DFT results

With r2SCAN on r2SCAN+rVV10 geometries, we obtain for a surface Zr atom (bonded to 6 O, and to N of the adsorbate; 1.0 Å below the adsorbate-free surface's top heavy atom) beside the adsorbed product of the step O-H* + Zr(NMe2)4 → O-Zr(NMe2)3* + HNMe2 on hydroxylated (001) face of monoclinic-phase ZrO₂ bearing 7.5 bridging OH groups per square nanometer (adsorbate coverage of 0.93 per nm²) (remark: the product may have lower forms) an initial-state Bader charge of Zr (no core hole) of 2.64 e and a Bader charge on Zr in the core-hole state, including the charge of the hole of 2.66 e.
With r2SCAN meta-GGA, we obtain for a Zr–H defect pair (Zr_Y–Hᵢ) in cubic Y₂O₃ (Ia-3) (charge 0, on the Y site with 6 O at 2.28 Å, atom: Zr with 6 O at 2.07 to 2.15 Å, part of the defect) a ground-state partial charge on zirconium from Bader analysis of 2.63 e.